crystal	space group	case	functional	result	experiment
TaPd2Ni	P4/mmm	-2.4% (001) biaxial strain	DFT (PBEsol)	lowest optical phonon at the zone centre (negative if imaginary) 112.9 cm⁻¹	-
PtPbBiO6	P312	+2.4% (0001) biaxial strain	SevenNet-0 (machine-learned potential)	lowest optical phonon at the zone centre (negative if imaginary) 59.28 cm⁻¹	-
Na2TiCrS4	P2/m	-	r2SCAN meta-GGA	lowest optical phonon at the zone centre (negative if imaginary) 124.2 cm⁻¹	-
LaAg2Al2	I4/mmm	-0.75% biaxial strain in the (110) plane	r2SCAN meta-GGA	lowest optical phonon at the zone centre (negative if imaginary) 58.93 cm⁻¹	-
PbZn2SeTe2	Cm	-	DFT (PBEsol)	lowest optical phonon at the zone centre (negative if imaginary) 27.64 cm⁻¹; mean electronic relative permittivity 9.517; long-wavelength refractive index (mean over directions) 3.085	-
Ti3InN	Pm-3m	+4.5% [001] uniaxial strain, lateral dimensions fixed	SG4	lowest optical phonon at the zone centre (negative if imaginary) 161.1 cm⁻¹	-
InAlPSb	R3m	with the lattice vectors of InAlAsSb	DFT (PBEsol)	lowest optical phonon at the zone centre (negative if imaginary) 36.47 cm⁻¹	-
coesite (silica)	-	-	DFT (PBEsol)	lowest optical phonon at the zone centre (negative if imaginary) 75.87 cm⁻¹; mean electronic relative permittivity 2.682; long-wavelength refractive index (mean over directions) 1.637	refractive index = 1.6 (coesite, at 589 nm); SiO2 (amorphous): electronic permittivity = 2.25
HfZrMoRh	P4mm	-	DFT (PBEsol)	lowest optical phonon at the zone centre (negative if imaginary) 96.92 cm⁻¹; resistivity from phonons at 300 K (in the basal plane) 24.26 μΩ cm; resistivity from phonons at 300 K (along c) 27.83 μΩ cm; electron-phonon coupling constant λ 0.506; electrons' mean free path at 300 K 5.236 nm	-
MgZnHg2S4	I-42m	-	HSE06 hybrid DFT	lowest optical phonon at the zone centre (negative if imaginary) 37.04 cm⁻¹	-
bismuth sulfide	P21/m	with the lattice vectors of Bi2Se3	HSE06 hybrid DFT	lowest optical phonon at the zone centre (negative if imaginary) 23.27 cm⁻¹	-
Ba3In2O5Se	P4/mmm	-	DFT (PBEsol)	lowest optical phonon at the zone centre (negative if imaginary) 37.04 cm⁻¹	-
Cs2NaCdF6	Fm-3m	+3.6% biaxial strain in the (001) plane	HSE06 hybrid DFT	lowest optical phonon at the zone centre (negative if imaginary) 60.57 cm⁻¹	-
Zn2GeSiP4	I-4	-	PET-OMAD-S+D3(BJ) (machine-learned potential)	lowest optical phonon at the zone centre (negative if imaginary) 95.07 cm⁻¹; mean lattice thermal conductivity at 300 K 35.29 W/(m K); lattice thermal conductivity across the c axis at 300 K 35.91 W/(m K); lattice thermal conductivity along the c axis at 300 K 34.05 W/(m K); mean lattice thermal conductivity at 300 K with a single isotope of each element 37.61 W/(m K)	-
BaIrPdO6	P312	-2.4% (0001) biaxial strain	DFT (PBEsol)	lowest optical phonon at the zone centre (negative if imaginary) 87.28 cm⁻¹	-
BaO3	Aea2	at 5 GPa	optB88-vdW	lowest optical phonon at the zone centre (negative if imaginary) -31.76 cm⁻¹	-
Bi4Se3O4	Amm2	-2.4% (010) biaxial strain	HSE06 hybrid DFT	lowest optical phonon at the zone centre (negative if imaginary) 27.77 cm⁻¹	-
Mg4HgSTe4	R3m	with the lattice vectors of Cd4HgSTe4	PET-OMAD-S (machine-learned potential)	lowest optical phonon at the zone centre (negative if imaginary) 18.30 cm⁻¹	-
PtNiO4	P2/m	-	r2SCAN+D3(BJ)	lowest optical phonon at the zone centre (negative if imaginary) 199.0 cm⁻¹	-
MgTaCu2	P4/mmm	-	r2SCAN meta-GGA	lowest optical phonon at the zone centre (negative if imaginary) 138.1 cm⁻¹	-
ZrGeO4	I41/a	-0.8% biaxial strain in the (100) plane	rigid-ion Morse (force field)	lowest optical phonon at the zone centre (negative if imaginary) 169.8 cm⁻¹	-
Cd6BeS7	R3m	-	PET-MAD-S 1.6 (machine-learned potential)	lowest optical phonon at the zone centre (negative if imaginary) 22.40 cm⁻¹	-
LaIrZn	P-6m2	-	PET-OMAD-S (machine-learned potential)	lowest optical phonon at the zone centre (negative if imaginary) 66.30 cm⁻¹	-
ordered In0.5Ga0.5Ni	P4/mmm	-	DFT (PBEsol)	lowest optical phonon at the zone centre (negative if imaginary) 108.2 cm⁻¹; resistivity from phonons at 300 K (in the basal plane) 9.741 μΩ cm; resistivity from phonons at 300 K (along c) 11.58 μΩ cm; electron-phonon coupling constant λ 0.392; electrons' mean free path at 300 K 10.30 nm	-